monoclinic ZrRuSi in P21/m / DFT (r2SCAN) / shortest distance from Ru to another atom 2.372 Å